Computed values

[PBEsol (partly with r2SCAN force constants) + T-matrix and Boltzmann transport] 4H-SiC, Li(Si) center, 4H phase, k-type Si position, uncharged defect, 3 unpaired e⁻, mean over all directions (remark: the same calculation in r2SCAN missed its lab check; leaves out scattering by the defect's spin or reorientation; the change in the bonds probably reaches beyond the atoms calculated; rough, as it's largely extrapolated to long waves; from a small supercell, whose images affect the defect strongly): phononic thermal conductivity at 300 K with 1 × 10²¹ defects per cubic centimetre = 64.4 W/mK